{"formula": "rocksalt magnesium oxide", "case": "Ti-on-Mg substitution paired with a Li-on-Mg substitution (Ti_Mg–Li_Mg), charge 0, spin 1/2, about Cs symmetry, nucleus: Mg with 6 O at 2.07 to 2.13 Å, 2.96 Å from the atom with the most spin, mean of 2 alike", "xc": "HSE06", "remark": "the isotropic part lacks core polarization", "principal ²⁵Mg hyperfine value (smallest in size) [MHz]": -0.32, "principal ²⁵Mg hyperfine value (middle in size) [MHz]": -0.33, "principal ²⁵Mg hyperfine value (largest in size) [MHz]": -0.82}
{"formula": "cyclo[C(CH2CH3)CH2CH2CHCH]* on Rh(100)", "xc": "rev-vdW-DF2", "net Bader charge on the adsorbate [e]": -0.06, "work function change on adsorption (one adsorbate per 1.16 nm²) [eV]": -1.02, "highest harmonic wavenumber of the adsorbate [cm-1]": 3027}
{"formula": "amorphous indium-zinc oxide (1:1 In:Zn)", "case": "O atom (bonded to 2 In and 3 Zn; 3.18 Å from the defect) at an O vacancy with one H 2.2 Å away (charge -1; as H on metal; the missing O was bonded to 2 In and 1 Zn; the metals nearest to the vacant site are In at 1.6 Å, In at 1.8 Å, Zn at 2.3 Å, In at 3.2 Å and In at 3.3 Å)", "xc": "r²SCAN", "remark": "not checked against measurements; a learned potential made the glass; the structure isn't a minimum in HSE06; it may ionize in a larger cell; metals trap two of the electrons, and in HSE06 such forms are almost never as stable as charge +1; without the cell's charged background, about 0.2 eV higher per unit of positive charge; with the core hole its sign may differ", "initial-state O 1s binding-energy shift (relative to its element's mean in the defect-free film) [eV]": 0.07, "initial-state O 1s binding-energy shift (relative to the same atom without the defect) [eV]": 0.03}
{"formula": "10-cation-layer rutile (P42/mnm) GeO2(001) slab in vacuum", "case": "2×2 supercell, 4 H2O adsorbed on each surface per 78 Å² cell", "xc": "r2SCAN+rVV10", "remark": "not checked against measurements", "change from the bulk in the spacing between cation layers 1 and 2 (counted from the surface, mean of both faces) [%]": -9.7, "change from the bulk in the spacing between cation layers 2 and 3 (counted from the surface, mean of both faces) [%]": 5.4, "change from the bulk in the spacing between cation layers 3 and 4 (counted from the surface, mean of both faces) [%]": -2.9, "change from the bulk in the spacing between cation layers 4 and 5 (counted from the surface, mean of both faces) [%]": 2.0, "change from the bulk in the spacing between cation layers 5 and 6 (counted from the surface, mean of both faces) [%]": -1.6}
{"formula": "surface reaction Ta(CH3)3Cl2* → Ta(CH3)3Cl* + Cl* over Al-terminated Al3Ta(110) with a preadsorbed Cl density of 7.2 per nm²", "case": "surface cell area 1.4 nm²", "xc": "harmonic transition-state theory on optB88-vdW//rev-vdW-DF2", "remark": "the same calculation in rev-vdW-DF2 missed its lab check on clean surfaces' barriers; the surface itself rearranges; the layer rearranges into a lower form than its reference; the layer has a lower arrangement that the search missed; the barrier may be far too high, as the path may not begin at the reactant's lowest pose; counts from the reactant's rearranged layer; may include a further rebuilding of the surface; only an estimate, as no saddle converged; may be too fast, as any rise to the separated fragments isn't counted", "log10 of the forward rate constant in s⁻¹ (200 °C)": -5.4, "log10 of the forward rate constant in s⁻¹ (300 °C)": -2.0, "log10 of the forward rate constant in s⁻¹ (400 °C)": 0.4}
{"formula": "Al substituting for Zr near the a-ZrO2/a-Al2O3 interface", "case": "0.7 Å deep in the a-ZrO2 layer measured from interface 1, bonded to 7 O", "xc": "TASK", "remark": "one site in one model; includes a wider rearrangement of the stack; involves a charge at which the stack's own anions bond to each other; not converged with the cell's size; the same calculation in HSE06 missed its lab check", "effective correlation energy U (charge 0) [eV]": -0.59}
{"formula": "O vacancy occupied by a single H atom in amorphous In-Hf-Zn-O (In:Hf:Zn = 3:1:2)", "xc": "HSE06 (relaxed in HSE06)", "remark": "a learned potential made the glass; not checked against measurements", "standard deviation over sites of the lowest single-hop barrier (charge +1, from H on metal to a hydroxyl) [eV]": 0.28}
{"formula": "surface reaction Al(CH3CH(CH2)CH3)3* -> Al(CH3CH(CH2)CH3)2* + CH3CH(CH2)CH3* on Al3Sc(111) terminated by both Al and Sc, precovered with 6.9 Cl per nm²", "case": "surface cell area 2.03 nm²", "xc": "r2SCAN+rVV10//rev-vdW-DF2", "remark": "the same calculation in rev-vdW-DF2 missed its lab check on clean surfaces' barriers; the layer rearranges into a higher form than its reference, and a lower one may exist; any barrier to entering the layer is left out", "energy of the transition state relative to the gas-phase reactant [eV]": 0.02}
{"formula": "layer of Ni adatoms on the Al-terminated (10-11) surface of Ni2Al3", "case": "surface cell area 1.21 nm²", "xc": "rev-vdW-DF2", "remark": "lies above a mixture of thinner and denser layers in rev-vdW-DF2", "work function (14.9 per nm²) [eV]": 4.91, "mean Bader charge per adsorbate (14.9 per nm²) [e]": -0.84, "work function (16.5 per nm²) [eV]": 4.98, "mean Bader charge per adsorbate (16.5 per nm²) [e]": -0.75}
{"formula": "vacancy of In beside an adatom of H in free-standing monolayer InSe", "xc": "r2SCAN+rVV10", "remark": "one charge is never the lowest in HSE06 (negative U); such values missed their lab check", "transition level above valence band (+1/0) [eV]": -0.08, "transition level below conduction band (+1/0) [eV]": 2.15, "transition level relative to the vacuum level (+1/0) [eV]": -6.35}
{"formula": "a free-standing (111) film of 5 cation layers cut from cubic (fluorite, Fm-3m) CeO2", "case": "with 1 × (O replaced by 2 Cl) on each face per 51 Å² cell", "xc": "r2SCAN+rVV10", "remark": "not checked against measurements", "effective coordination number in cation layer 1 (counted from the surface, mean of both faces)": 6.9, "effective coordination number in cation layer 2 (counted from the surface, mean of both faces)": 8.0, "effective coordination number in cation layer 3 (counted from the surface, mean of both faces)": 8.0}
{"formula": "ordered AlSb0.125As0.875", "sg": "F-43m, cubic", "case": "Cd-on-Al substitution (Cd_Al), ordered alloy, 16e, local environment 3As+1Sb, average bond 2.49 Å", "xc": "DD-RSH-CAM", "remark": "a further charge may be stable; this method missed its lab check", "highest stable charge [e]": 0.00, "lowest stable charge [e]": -1}
{"formula": "w-aluminum nitride", "case": "Al vacancy paired with an Y-on-Al substitution (V_Al–Y_Al), charge -1, spin 1, about Cs symmetry, nucleus: Al with 4 N at 1.86 to 1.90 Å, 1.86 Å from the atom with the most spin, mean of 2 alike", "xc": "DD-PBE0 on HSE06 geometries", "remark": "the sign means little, as η is near 1", "quadrupole coupling eQVzz/h of ²⁷Al [MHz]": -3.23}
{"formula": "amorphous Ga2O3", "case": "O atom (neighbours Ga at 1.92 Å (which has 4 O), Ga at 2.00 Å (4 O), Ga at 2.01 Å (5 O), Ga at 2.34 Å (5 O); 2.07 Å from the defect) at an O vacancy (charge +2; the missing O was bonded to 3 Ga; nearest metals Ga at 1.7 Å, Ga at 2.1 Å, Ga at 2.8 Å, Ga at 3.1 Å and Ga at 3.6 Å)", "xc": "r2SCAN ΔSCF", "remark": "not checked against measurements; a learned potential made the glass; includes a lasting rearrangement of the glass; without the cell's charged background, about 0.2 eV higher per unit of positive charge", "core-level O 1s binding-energy shift (relative to its element's mean in the defect-free film) [eV]": 0.93}
{"formula": "reaction SiCl2CH3* → CH3* + SiCl2* on Si/Ti-terminated C54-TiSi2(131) (axes a < b < c)", "xc": "optB88-vdW//rev-vdW-DF2", "remark": "not checked against measurements", "reaction energy (each species adsorbed separately) [eV]": 0.03}
{"formula": "alpha-gallium nitride", "case": "Li-on-Ga substitution paired with a B-on-Ga substitution (Li_Ga–B_Ga), spin magnetic moments of 1 and 0 μB in charge states -1 and -2, respectively", "xc": "HSE06", "remark": "such energies were too low in their lab check", "vertical emission energy if radiative (electron capture at charge -1) [eV]": 0.96, "vertical photoionization energy (electron release from charge -2) [eV]": 2.53, "vertical emission energy if radiative (hole capture at charge -2) [eV]": 0.69, "vertical photoionization energy (hole release from charge -1) [eV]": 2.25}
{"formula": "HfO2(-111) (monoclinic, hydroxylated, 2.3 terminal OH + 2.3 bridging OH + 2.3 H2O per nm²)", "case": "Cl atom (bonded to Mo) of intact adsorbed MoO2Cl2, at a coverage of 0.76/nm²", "xc": "HSE06 ΔSCF on r2SCAN+rVV10 geometries", "remark": "not checked against measurements; a bond of the surface opens", "core-level Cl 2p3/2 binding-energy shift (relative to Cl bonded to Mo in gaseous MoO2Cl2) [eV]": -2.73}
{"formula": "amorphous In-Zn oxide (In:Zn = 1:2)", "case": "O atom (bonded to 2 In and 2 Zn; 3.25 Å from the defect) at interstitial H (charge +1; as a hydroxyl; nearest metals Zn at 2.3 Å, In at 2.5 Å, In at 2.6 Å, In at 2.8 Å and In at 2.9 Å)", "xc": "LAK on r2SCAN geometries", "remark": "such values missed their lab check; a learned potential made the glass", "quadrupole coupling C_Q of ¹⁷O [MHz]": 0.83}
{"formula": "amorphous Al2O3 between TaN(001) electrodes", "case": "O atom (bonded to 3 Al at 1.74 to 1.79 Å; 4.7 Å into the amorphous Al2O3 from the electrode's outer plane) in a stack", "xc": "LAK ΔSCF on r2SCAN geometries", "remark": "atoms' shifts narrowly missed their lab check; one small model of the interface; the stack has a lower, rebuilt form; the oxide's binding energies are probably too high", "core-level O 1s binding energy (from the Fermi level, calibrated to one measured line) [eV]": 533.18}
{"formula": "a single Cl adatom on Zr(0001)", "xc": "RPBE", "remark": "the same calculation in r2SCAN+rVV10 missed its lab check on barriers; the program warned about an electronic state; the slab's magnetism may be an artefact", "hopping diffusion barrier in the easiest direction [eV]": 0.160}
{"formula": "dangling-bond center Ga2In≡As• with added Cl near the interface of Al2O3-capped In0.5Ga0.5As(110)", "case": "depth 0.6 Å in In0.5Ga0.5As from interface 1, upper In0.5Ga0.5As(110)/Al2O3 interface", "xc": "HSE06", "remark": "one site in one model; the defect moves or rebonds away from this site; the site was built around H, so may be tight; a lower structure may be missing; the passivant doesn't stay bonded at the defect; not checked against measurements", "passivation reaction energy (negative if exothermic) exchanging atoms with Cl2 molecules (Fermi level at mid-gap of In0.5Ga0.5As) [eV]": -0.83, "passivation reaction energy (negative if exothermic) from HCl, releasing 1/2 H2 (Fermi level at mid-gap of In0.5Ga0.5As) [eV]": 0.15}
{"formula": "Ru", "sg": "P63/mmc", "case": "Al-N pair (Al on Ru's site and interstitial N), 96-site supercell, 4.53 Å apart, sharing 1 host neighbour, N beside 6 Ru", "xc": "r²SCAN", "shortest N-Ru distance [Å]": 1.98}
{"formula": "reaction NiCp(NO)* → Ni(NO)* + (Cp)* on Ni/Si-terminated NiSi(111) precovered with 4.3 I per nm²", "case": "surface cell area 1.16 nm²", "xc": "harmonic transition-state theory on RPBE//rev-vdW-DF2", "remark": "the layer rearranges into a higher form than its reference, and a lower one may exist; the saddle has no imaginary mode on a rigid slab; DFT didn't follow the whole path; the saddle is mainly another motion than the bond's breaking; may be too fast, as any rise to the separated fragments isn't counted; further bonds break past the saddle", "log10 of the forward rate constant in s⁻¹ (200 °C)": -8.1, "log10 of the forward rate constant in s⁻¹ (300 °C)": -4.5, "log10 of the forward rate constant in s⁻¹ (400 °C)": -2.0}
{"formula": "Mo(NH3)I2* decomposition to Mo(NH3)I* + I* over Mo/N-terminated β-Mo2N(001)", "xc": "r2SCAN+rVV10//rev-vdW-DF2", "remark": "this method puts whole depositions too far uphill", "reaction energy (each species adsorbed separately) [eV]": -0.22}
{"formula": "freestanding (001)-oriented tetragonal Hf0.5Zr0.5O2 (P42/nmc) thin film with a thickness of 6 cation layers", "case": "1 HF adsorbed on each side of the slab per 26 Å² cell, Hf and Zr on alternating planes, indexed to a 3.6 × 3.6 × 5.2 Å bulk cell", "xc": "HSE06 on r2SCAN+rVV10 geometries", "remark": "not checked against measurements; the film left that phase as it relaxed, and what it became depends on the search; sensitive to the arrangement of H", "magnitude of the difference between its faces' vacuum levels [eV]": 0.15}
{"formula": "bare hexagonal La2O3(0001)", "case": "C atom (bonded to 3 F and C; one of 2 alike) of intact adsorbed hexafluoroacetylacetone (enol), coverage 0.83 per nm²", "xc": "r2SCAN on r2SCAN+rVV10 geometries", "remark": "a little less sure, as it converged slowly", "Bader charge of C (with the core hole, counting its charge) [e]": 0.89, "adsorbate's gain of Bader electrons with the core hole (which overstates the charge transfer)": 0.19}
{"formula": "hydrogen transfer to the surface (SiH3N(CH3)2* → SiH2N(CH3)2* + H*) on Si-terminated Mo3Si(110) with an initial Si adatom density of 8.9 nm⁻²", "case": "surface cell area 1.35 nm²", "xc": "rev-vdW-DF2", "remark": "this method missed its lab check on clean surfaces' barriers; it binds differently on the clean surface", "energy of the transition state less that on the clean surface, both relative to the gas [eV]": 1.68}
{"formula": "clean tungsten (110) surface", "case": "ordered monolayer of the thiol C6HF5S (R-SH → RS* + ½ H2, R = pentafluorophenyl), molecules packed at 2.83 per nm², 1 to a cell", "xc": "optB88-vdW on rev-vdW-DF2 geometries", "remark": "not checked against measurements; noisy by about 0.05 eV", "work function of the uncoated surface [eV]": 5.06}
{"formula": "Si2H6 adsorbed on Si-terminated tetragonal MoSi2(112) precovered with 4.8 Cl per nm²", "case": "1.24 nm² cell", "xc": "rev-vdW-DF2", "net Bader charge on the adsorbate [e]": 0.01, "work function change on adsorption [eV]": -0.03, "highest harmonic wavenumber of the adsorbate [cm-1]": 2161}
{"formula": "a single Zn adatom on TiN(111), with a full layer of F in the places of the next N", "xc": "rev-vdW-DF2", "remark": "the same calculation in r2SCAN+rVV10 missed its lab check on barriers; a barrier under about 0.01 eV isn't resolved; an idealized termination", "hopping diffusion barrier in the easiest direction [eV]": 0.001}
{"formula": "interstitial H near the interfaces of the ZrO2/SiO2/Si(001) structure", "case": "2.7 Å inside a-SiO2, from interface 3, the second interface of SiO2 with ZrO2, bonded to 1 O in the +1 charge state and to 1 Si in the -1 state", "xc": "TASK", "remark": "one site in one model; not converged with the cell's size; the same calculation in HSE06 missed its lab check", "transition level above valence band of Si (+1/-1) [eV]": 0.08}
{"formula": "zircon-type hafnium silicate", "case": "O vacancy paired with an Al-on-Si substitution (V_O–Al_Si), charge 0, spin 1/2, about Cs symmetry, nucleus: Si with 4 O at 1.63 to 1.65 Å, 5.46 Å from the atom with the most spin", "xc": "PBEsol on HSE06 geometries", "net spin on the atom (in its Voronoi cell) [electrons]": 0.004}